We ran SevenNet-l3i5 (machine-learned potential) on orthorhombic TiWO5 (#31) and found that its θ_D from elastic constants is 439.0 K. When tetragonal ZrTaC2 (#123) is calculated with GGA-PBE, the total density of states (TDOS) at E_F is 0.289 states/eV per atom and the average electron speed at the Fermi level is 7.454 10⁵ m/s.